Computed values

Crystal	Space group	System	Functional	C-As bond length (3 nearest As atoms) [Å]	k_stretch(C–As) for the 3 nearest As atoms [eV/Å²]	C–As distance (4th nearest As atom) [Å]	C–As stretching force constant for the 4th nearest As atom [eV/Å²]
zinc-blende AlAs	F-43m	C on Al's site, neutral, 1 unpaired electron	DFT-r2SCAN	2.17	2.3	2.17	2.3